First-principles data

| Formula | Space group | Functional | Remark | Highest phonon wavenumber at q = 0 (without LO–TO splitting) [1/cm] |
|---|---|---|---|---|
| VFe2Sn | Ama2 | MACE-MPA-0 (machine-learned potential) | without LO-TO splitting | 226 |
| ordered Hg0.5Zn0.5Se0.5Te0.25S0.25 | P3m1 | DFT-PBEsol | without LO-TO splitting | 299 |